Calculated properties

When Ge on Si's site next to interstitial Cu in diamond cubic Si (Fd-3m) (charge 0, spin 1/2, about C2v symmetry, nucleus: Si with 4 Si at 2.35 to 2.36 Å, 4.8 Å from the atom with the most spin, mean of 2 alike) is calculated with DD-PBE0 on HSE06 geometries (remark: probably depends on the cell's size), the net spin on the atom (in its Voronoi cell) is 0.023 electrons.

When the initial complex formed between Ta(CH3O)4(NH2) and NH3 in the gas phase before protolytic cleavage to Ta(CH3O)3(NH2)2 and CH3OH (singlet) is calculated with r2SCAN-D4//ωB97X-D3(BJ) (remark: not checked against measurements), the enthalpy at 298 K relative to the separated reactants is -51.3 kJ/mol.

When Hf0.5Zr0.5O2:Ca (Pca2₁, 6.25% cation-site substitution, 3.12% of O sites vacant for charge balance) ((111) film at +2% biaxial strain, one quasi-random Hf15Zr15Ca2O62 cell, uniform polarization reversal through the tetragonal structure) is calculated with r2SCAN+rVV10 (remark: not checked against measurements; the tetragonal structure is distorted; the reversed state isn't stable), the barrier to reach the tetragonal phase is 7.4 meV per formula unit.

We ran PBEsol on r2SCAN geometries on an extra Pt atom in amorphous fluorosilicate glass (SiOF) with 7% F (mean over cells' lowest sites) (remark: not checked against measurements; the glass is a bond-switching model) and found that its transition level above valence band (+2/+1) is 1.12 eV, its transition level above valence band (+1/0) is 1.60 eV and its transition level above valence band (0/-1) is 4.80 eV.

When a pair made of an As-on-N substitution and a Cd-on-Ga substitution (As_{N}–Cd_{Ga}) in GaN (charge 0, spin 1/2, about Cs symmetry, nucleus: N with 4 Ga at 1.94 to 1.96 Å, 3.2 Å from the atom with the most spin, mean of 2 alike) is calculated with hybrid DFT (HSE06), the isotropic ¹⁴N hyperfine coupling a is 8.02 MHz, the axial ¹⁴N hyperfine coupling b (A∥ = a + 2b) is 2.37 MHz, the quadrupole coupling eQVzz/h of ¹⁴N is 0.47 MHz, the field-gradient asymmetry η is 0.83, the net spin on the atom (in its Voronoi cell) is 0.047 electrons and the net s spin on the atom (in its PAW sphere) is 0.003 electrons.

We ran ωB97M-V//ωB97X-D3(BJ) on the reactant complex of the gas-phase oxidative addition Cu(acac) + Si2H6 → Cu(SiH3)2(acac) (singlet; acac: acetylacetonate) (remark: not checked against measurements) and found that its enthalpy at 298 K relative to the separated reactants is -83.4 kJ/mol.

We ran rev-vdW-DF2 on an ordered monolayer of the amine C4H11N (R-NH2 → RNH2*, R = butyl) on clean ruthenium (10-10) surface (4.36 molecules per nm², 1 per cell) (remark: this kind of calculation missed its lab check) and found that its monolayer thickness (from the uncoated surface's top atom to the molecules', not counting H) is 5.5 Å.

When vanadium (V, which isn't a vacancy) on Hf's site in monoclinic HfO2 (P21/c) (charge +2, spin 1/2, about C1 symmetry, nucleus: Hf with 7 O at 2.02 to 2.21 Å, 2.19 Å from the atom with the most spin) is calculated with r2SCAN on HSE06 geometries (remark: a lower, rearranged state exists), the net spin on the atom (in its Voronoi cell) is -0.011 electrons.